Calculations on Ag2CdGeSeTe3 in Ama2 with DFT-LDA (remark: doubtful: it includes the strain energy of another functional's geometry) yield a formation energy of -0.09 eV per atom. With DFT-LDA, we obtain for Co2Ni7(11-20) in P-31m (6.4 Å thin film) a work function of 4.86 eV. With r2SCAN+rVV10, we obtain for phosphorus replacing oxygen in 3R delafossite YCuO2 (1/26 substitution) a substitution energy of 6.13 eV. With MS1, we obtain for CoPdSi in P4/nmm a density of states within about 0.4 eV of the Fermi level of 0.734 states/eV per atom. With DFT (PBEsol), we obtain for SrW2O6 in C2/m an elastic Debye temperature of 355.9 K. With HSEsol+SOC, we obtain for Ta3TiC2Sn2 in P3m1 a computed band gap of 0.00 eV. With DFT (PBEsol), we obtain for NbWO5 in P4/nmm a formation energy of -2.34 eV per atom. Calculations on In2AlSb3(100) in Pmmn (5.0 Å thin film) with DFT-LDA (remark: doubtful: it includes the strain energy of another functional's geometry) yield a surface energy of 0.43 J/m². Calculations on ordered W0.25Mo0.75S0.5Te1.5 in P3m1 with PBEsol+DMFT yield a largest lasting moment of a d shell in the paramagnet of 0.111 μB and a largest instantaneous moment of a d shell of 1.782 μB. With optB86b-vdW, we obtain for V2MoMn(110) in Fm-3m (10.4 Å thin film) a density of states within about 0.2 eV of the Fermi level of 0.931 states/eV per atom. With HSE06+D3, we obtain for ordered In0.75Ga0.25Te0.5Se0.5 in Pm (remark: doubtful: the cell may not be fully relaxed) a computed band gap of 1.05 eV. With r2SCAN+rVV10, we obtain for WTe2 in P-6m2 a lattice constant a of 3.543 Å, a lattice constant c of 28.90 Å, a density of 9.281 g/cm³, a mean distance to the nearest neighbour of 2.723 Å and a mean spacing of the layers of 7.226 Å. In experiments on WTe2 (Pmn21), the density is 9.43 g/cm³.